rutile MgF2 [P42/mnm, #136], Au interstitial by r2SCAN meta-GGA → distance from the Au atom to its nearest neighbour, F (charge +1) 2.13 Å, distance from the Au atom to its nearest neighbour, Mg (charge -1) 2.47 Å